Computed values

With HSEsol, we obtain for Al3Ga2P3Sb2 (space group R3m, No. 160) a calculated band gap of 0.45 eV. With LDA, we obtain for a 2D sheet of WMoO6 (both in-plane lattice constants changed by +0.8%) a calculated band gap of 1.44 eV.